Calculated properties

Task: estimate the HSE06 (partly with r²SCAN force constants) + T-matrix and Boltzmann transport result for a F atom occupying a C lattice site in 4H-silicon carbide (space group No. 186) (4H, C(h) site, q = +1, F off-center, no phonon–carrier scattering, defect density 1e20 cm⁻³, orientational average) (remark: the same calculation in r2SCAN missed its lab check on dopants that give free carriers; the defect's scattering is probably a little low; from a small supercell, whose images affect the defect strongly).
Answer: lattice thermal conductivity at 300 K with a boundary scattering length of 20 nm 24.8 W m⁻¹ K⁻¹, lattice thermal conductivity at 300 K with a boundary scattering length of 100 nm 49.6 W m⁻¹ K⁻¹ and lattice thermal conductivity at 300 K with a boundary scattering length of 1000 nm 79.4 W m⁻¹ K⁻¹